Calculated properties

H2 adsorbed on Ru(0001) precovered with 2.5 chd per nm², 1.59 nm² cell, chd: 1,3-cyclohexadiene by RPBE//rev-vdW-DF2 (remark: the same calculation in rev-vdW-DF2 missed its lab check on clean surfaces; an adsorbed state may be short-lived; it may split as it lands; the clean surface's cell may differ in width) => coverage-induced change in adsorption energy from the clean surface (positive if weaker) 0.29 eV
MoO2 adsorbed on Mo(110) precovered with 16.9 Si per nm², 1.12 nm² cell by RPBE//rev-vdW-DF2 (remark: the same calculation in rev-vdW-DF2 missed its lab check on clean surfaces; an adsorbed state may be short-lived) => coverage-induced change in adsorption energy from the clean surface (positive if weaker) 0.96 eV
CH3C(O)CHC(CH2)O adsorbed on Rh(111) with an B precoverage of 23.5 nm⁻², 1.57 nm² cell by RPBE//rev-vdW-DF2 (remark: the same calculation in rev-vdW-DF2 missed its lab check on clean surfaces; the surface itself rearranges; the layer has a lower arrangement that the search missed; the search may have missed a lower arrangement of the layer; the clean surface's cell may differ in width) => coverage-induced change in adsorption energy from the clean surface (positive if weaker) -2.23 eV